First-principles data

Calculations on MoBe2 (Fd-3m) with phonons alone in PBEsol, at 300 K yield an electron λ_mfp(300 K) of 15.0 nm.